Computed values

1. interstitial hydrogen near the 4H-SiC(11̄00)/SiO₂ interface, z = 1.8 Å into a-SiO₂ (z = 0 at interface 2), nearest bonded atoms 1 O at q = +1 and 1 C at q = -1: HISS (remark: one site in one model; shallow levels aren't counted; the H stays a proton, with its electrons on the stack's own atoms; its depth differs with its charge) stable charge state at the VBM of 4H-SiC 1 e, q at EF = E_CBM (4H-SiC) -1 e